First-principles data

uncovered (110) face of tungsten, Se atom (bonded to 4 W of the surface) of reacted H2Se (split into Se (on W) and 2 × H (on W)), coverage 0.88 per nm² by PBEsol ΔSCF on r²SCAN+rVV10 geometries (remark: its lab check passed, but had no case like this; its calibration, in a metal, may not carry over; other products may be lower) -> Se 3d5/2 binding energy (referenced to the Fermi level, calibrated to one measured line) 54.26 eV
bare Ge(100) slab with p(2×2) dimer buckling, Se atom (in HSe; bonded to H, and to Ge of the surface) of reacted H2Se (split into HSe (on Ge) and H (on Ge)), coverage 0.78 per nm² by r²SCAN ΔSCF on r²SCAN+rVV10 geometries (remark: its lab check passed, but had no case like this; its calibration, in a metal, may not carry over; other products may be lower) -> Se 3d5/2 core ionization energy (relative to the vacuum level of the surface with no adsorbate, calibrated using one experimental peak) 59.04 eV